H2O adsorbed on a full inhibitor layer of butanethiol (bound by BuSH + OH* → C4H9S* + H2O; 3.0 per nm²) on hydroxylated monoclinic ZrO2(-111), with 4.5 bridging OH per nm² (1.33 nm² cell, gas at 10 Pa) was studied in transition-state theory on r2SCAN+rVV10 (remark: this method missed its lab check on layers' densities and losses), where its log10 of the equilibrium fractional coverage by the intact molecule at 250 °C, ignoring reactions equals -3.6.